Formula, Method, Remark, "Diffusion activation energy along [1-10], including any defect formation [eV]", "Diffusion activation energy along [22-1], including any defect formation [eV]", "Minimum activation energy over directions, referenced to bulk diffusion [eV]"
"self-diffusion along a grain boundary in fcc Cu (Σ9 symmetric tilt, plane (114), axis [1-10])", r2SCAN meta-GGA, this method missed its lab check, 1.15, 1.48, -0.81